DFT results

[rev-vdW-DF2 in Quantum ESPRESSO on VASP's geometries] antiparallel bilayer of boron phosphide on MoS2 midway between AbA Ba and AbA Cb stacking, stacking listed bottom to top, anions in uppercase, layers strained to a common in-plane lattice constant (remark: not checked against measurements; sensitive to the choice of valence shells): energy relative to AbA Ba stacking = -5.47 meV per unit cell